DFT results

tetragonal VNi2Al3 (space group P4/mmm)
functional: MACE-MPA-0 (machine-learned potential)
remark: without LO-TO splitting
highest Γ-point phonon frequency: 310 cm⁻¹

(10-11) rhombohedral MgHfO3 surface (space group R-3), 17.5 Å film
functional: HSE06
calculated electronic band gap: 5.27 eV

Si4GeSn3 (space group Cmm2), neutral Sn vacancy (next to 2 Si and 2 Sn), 32-atom cell, from the pure elements
functional: r2SCAN
formation energy E_f: 2.14 eV

tetragonal Hf2Si (space group I4/mcm), Cd(Si), 12.5% Cd
functional: r2SCAN
electronic DOS in a window of about ±0.4 eV centered on the Fermi energy: 0.529 states/eV per atom